formula; space group; case; method; remark; result
copper chromium bromide Cu2CrBr6; R3, no. 146; fixed Cu2CrCl6 cell; PBEsol+DMFT; -; "maximum dynamically screened moment of a d shell in the paramagnetic state 2.298 μ_B; maximum instantaneous local moment of a d shell 2.633 μ_B"
orthorhombic CaO3V; -; under 4 GPa; PBEsol+DMFT; -; "maximum dynamically screened moment of a d shell in the paramagnetic state 0.422 μ_B; maximum instantaneous local moment of a d shell 1.574 μ_B; quasiparticle mass enhancement factor m*/mb 1.678"
BaO6RuSb2Sr2; P3m1, no. 156; (0001) in-plane biaxial strain of +1%; PBEsol+DMFT; -; "maximum dynamically screened moment of a d shell in the paramagnetic state 0.044 μ_B; maximum instantaneous local moment of a d shell 1.009 μ_B; quasiparticle mass enhancement factor m*/mb 1.036"
BaK2MnO8V2; P-3m1, no. 164; -; PBEsol+DMFT; -; "maximum dynamically screened moment of a d shell in the paramagnetic state 4.800 μ_B; maximum instantaneous local moment of a d shell 4.821 μ_B"
calcium cobalt oxide CaCo2O3; Cmmm, no. 65; -; PBEsol+DMFT; -; "maximum dynamically screened moment of a d shell in the paramagnetic state 2.828 μ_B; maximum instantaneous local moment of a d shell 2.872 μ_B"
Br2MoO; C2/m, no. 12; +3.6% biaxial strain parallel to (100), zero out-of-plane strain; PBEsol+DMFT; -; "maximum dynamically screened moment of a d shell in the paramagnetic state 0.329 μ_B; maximum instantaneous local moment of a d shell 1.745 μ_B; quasiparticle mass enhancement factor m*/mb 1.349"
TaNb2MoCo8 intermetallic; P3m1, no. 156; under 5 GPa; PBEsol+DMFT; -; "maximum dynamically screened moment of a d shell in the paramagnetic state 0.327 μ_B; maximum instantaneous local moment of a d shell 1.790 μ_B; quasiparticle mass enhancement factor m*/mb 1.391"
rubidium palladium oxide Rb2PdO2; Immm, no. 71; -; PBEsol+DMFT; -; "maximum dynamically screened moment of a d shell in the paramagnetic state 0.013 μ_B; maximum instantaneous local moment of a d shell 0.833 μ_B"
CoPtAl2; P21; -1.5% uniaxial strain along [100]; PBEsol+DMFT; -; "maximum dynamically screened moment of a d shell in the paramagnetic state 0.412 μ_B; maximum instantaneous local moment of a d shell 1.382 μ_B; quasiparticle mass enhancement factor m*/mb 1.557"
ZrMnPt2 intermetallic; Pmmm, no. 47; -; PBEsol+DMFT; not the ground state; "maximum dynamically screened moment of a d shell in the paramagnetic state 2.992 μ_B; maximum instantaneous local moment of a d shell 3.285 μ_B"
Ir2Co8CuNi intermetallic; C2, no. 5; -; PBEsol+DMFT; -; "maximum dynamically screened moment of a d shell in the paramagnetic state 0.795 μ_B; maximum instantaneous local moment of a d shell 1.633 μ_B; quasiparticle mass enhancement factor m*/mb 1.998"
ScNiCuAl intermetallic; P-3m1, no. 164; -; PBEsol+DMFT; -; "maximum dynamically screened moment of a d shell in the paramagnetic state 0.034 μ_B; maximum instantaneous local moment of a d shell 0.986 μ_B; quasiparticle mass enhancement factor m*/mb 1.065"
calcium vanadium nitride Ca2V2N3; C2/m, no. 12; -; PBEsol+DMFT; -; "maximum dynamically screened moment of a d shell in the paramagnetic state 0.163 μ_B; maximum instantaneous local moment of a d shell 1.735 μ_B; quasiparticle mass enhancement factor m*/mb 1.232"
LuNiGa5 intermetallic; P4/mmm, no. 123; -; PBEsol+DMFT; -; "maximum dynamically screened moment of a d shell in the paramagnetic state 0.011 μ_B; maximum instantaneous local moment of a d shell 0.982 μ_B; quasiparticle mass enhancement factor m*/mb 1.045"
FeCuGa2 intermetallic; P4/mmm, no. 123; uniaxially strained by +1.2% along [001]; PBEsol+DMFT; -; "maximum dynamically screened moment of a d shell in the paramagnetic state 1.099 μ_B; maximum instantaneous local moment of a d shell 1.934 μ_B; quasiparticle mass enhancement factor m*/mb 2.870"
AuGeRhS4; Imma, no. 74; -; PBEsol+DMFT; -; "maximum dynamically screened moment of a d shell in the paramagnetic state 0.044 μ_B; maximum instantaneous local moment of a d shell 1.192 μ_B"
ZrTiSe4; P2/m; -3% uniaxial strain along [010]; PBEsol+DMFT; -; "maximum dynamically screened moment of a d shell in the paramagnetic state 0.058 μ_B; maximum instantaneous local moment of a d shell 1.464 μ_B; quasiparticle mass enhancement factor m*/mb 1.069"
YTiBr6; Fm-3m; -; PBEsol+DMFT; -; "maximum dynamically screened moment of a d shell in the paramagnetic state 0.997 μ_B; maximum instantaneous local moment of a d shell 1.435 μ_B"
ruthenium oxide Ru2O3; Cmcm, no. 63; -; PBEsol+DMFT; -; "maximum dynamically screened moment of a d shell in the paramagnetic state 0.264 μ_B; maximum instantaneous local moment of a d shell 1.527 μ_B; quasiparticle mass enhancement factor m*/mb 1.371"
MnCo3Al2 intermetallic; P-3m1, no. 164; uniaxially strained by -1.5% along [0001]; PBEsol+DMFT; -; "maximum dynamically screened moment of a d shell in the paramagnetic state 3.198 μ_B; maximum instantaneous local moment of a d shell 3.428 μ_B"
Fe2Pt4SeS3; Cm; -; PBEsol+DMFT; -; "maximum dynamically screened moment of a d shell in the paramagnetic state 0.486 μ_B; maximum instantaneous local moment of a d shell 1.829 μ_B; quasiparticle mass enhancement factor m*/mb 1.334"
Ni2CoAl4; P4/mmm; -; PBEsol+DMFT; -; "maximum dynamically screened moment of a d shell in the paramagnetic state 0.377 μ_B; maximum instantaneous local moment of a d shell 1.357 μ_B; quasiparticle mass enhancement factor m*/mb 1.396"
LaNNi2Si2; P4/mmm, no. 123; -; PBEsol+DMFT; -; "maximum dynamically screened moment of a d shell in the paramagnetic state 0.067 μ_B; maximum instantaneous local moment of a d shell 1.043 μ_B; quasiparticle mass enhancement factor m*/mb 1.179"
MnNi2; C2/m; -; PBEsol+DMFT; -; "maximum dynamically screened moment of a d shell in the paramagnetic state 3.284 μ_B; maximum instantaneous local moment of a d shell 3.504 μ_B"
LaMn2NSi; Cmcm, no. 63; uniaxially strained by +1.5% along [100]; PBEsol+DMFT; -; "maximum dynamically screened moment of a d shell in the paramagnetic state 3.586 μ_B; maximum instantaneous local moment of a d shell 3.789 μ_B"
MoSn2S4Se2; P-3m1; -; PBEsol+DMFT; -; "maximum dynamically screened moment of a d shell in the paramagnetic state 0.776 μ_B; maximum instantaneous local moment of a d shell 2.006 μ_B; quasiparticle mass enhancement factor m*/mb 1.667"
gamma-O5Ti3; -; uniaxially strained by -2.4% along [100]; PBEsol+DMFT; -; "maximum dynamically screened moment of a d shell in the paramagnetic state 0.540 μ_B; maximum instantaneous local moment of a d shell 1.374 μ_B; quasiparticle mass enhancement factor m*/mb 1.633"
Mo5W4Al; P4/mmm; -; PBEsol+DMFT; -; "maximum dynamically screened moment of a d shell in the paramagnetic state 0.178 μ_B; maximum instantaneous local moment of a d shell 1.748 μ_B; quasiparticle mass enhancement factor m*/mb 1.100"
HfMo2TiO8; P2/m; -; PBEsol+DMFT; -; "maximum dynamically screened moment of a d shell in the paramagnetic state 1.756 μ_B; maximum instantaneous local moment of a d shell 2.156 μ_B"
iron nickel silicide Fe2NiSi; P4/mmm, no. 123; -; PBEsol+DMFT; -; "maximum dynamically screened moment of a d shell in the paramagnetic state 1.672 μ_B; maximum instantaneous local moment of a d shell 2.256 μ_B"
HfFe4Zr; F-43m; +1% uniaxial strain along [001]; PBEsol+DMFT; -; "maximum dynamically screened moment of a d shell in the paramagnetic state 0.770 μ_B; maximum instantaneous local moment of a d shell 1.949 μ_B; quasiparticle mass enhancement factor m*/mb 1.919"
Ir12Co2Ni intermetallic; I4/m, no. 87; -; PBEsol+DMFT; -; "maximum dynamically screened moment of a d shell in the paramagnetic state 0.627 μ_B; maximum instantaneous local moment of a d shell 1.604 μ_B; quasiparticle mass enhancement factor m*/mb 1.311"